Simulation summary

- a-InGaZnO4, Zn atom (neighbours O at 1.94, 1.96 and 2.07 Å; H at 1.62 Å; nearest metal Ga at 2.85 Å; 1.62 Å from the defect) at interstitial H (charge -1; as H on metal; nearest metals Zn at 1.6 Å, Ga at 1.8 Å, Ga at 2.7 Å, In at 3.1 Å and Ga at 3.3 Å): HSE06 on r²SCAN geometries (remark: such values missed their lab check; a learned potential made the glass; usually not the lowest form at this charge) quadrupole coupling C_Q of ⁶⁷Zn 21.3 MHz, field-gradient asymmetry η 0.16